DFT results

crystal, symmetry, case, theory, remark, formation energy per atom [eV per atom], measured
Au2AgSb, P4/mmm, -, r2SCAN meta-GGA, -, 0.1, -
CH2As4, P1, -, DFT-LDA, doubtful: it includes the strain energy of another functional's geometry, 0.4, -
In5Ga3N8, C2/m, -, r2SCAN+SOC, doubtful: it includes the strain energy of another functional's geometry, 0.0, -
UPd₂Sn₃, "P6/mmm, no. 191", -, MS0, not the ground state; doubtful: it includes the strain energy of another functional's geometry, -0.1, -
EuCo₄As₃, "P4/mmm, no. 123", -, DFT (PBEsol), -, -0.5, -
HfZr₆In, "Cmmm, no. 65", Cmmm order, r2SCAN+SOC, doubtful: it includes the strain energy of another functional's geometry, -0.1, -
TaNb9, P4/mmm, -, MACE-MPA-0 (machine-learned potential), -, 0.0, -
Co₅NiSe₈, "F-43m, no. 216", -, r2SCAN meta-GGA, -, -0.3, -
AgCSe3, R-3c, -, HSE06 hybrid DFT, doubtful: it includes the strain energy of another functional's geometry, 0.4, -
Co₂MgSi, "Fm-3m, no. 225", -, BEEF-vdW, -, -0.3, -
Pd3InSn2, P4mm, -, vdW-DF-C09, doubtful: it includes the strain energy of another functional's geometry, -0.4, -
WPd₂Se₆, "C2/m, no. 12", -, PET-OMAD-S (machine-learned potential), doubtful: it includes the strain energy of another functional's geometry, -0.2, -
Cd₂ZnSb₂, "P3m1, no. 156", -, PET-MAD-S 1.6 (machine-learned potential), -, 0.0, -
Ir3Ru4, Imm2, -, r2SCAN meta-GGA, -, 0.0, -
ZnWO₄, "P1, no. 1", -, DFT (PBEsol), -, -1.9, ZnWO4 (P2/c): formation enthalpy -293 kcal/mol (298 K)
GeSiC, "I-4m2, no. 119", -, DFT-LDA, doubtful: it includes the strain energy of another functional's geometry, 0.4, -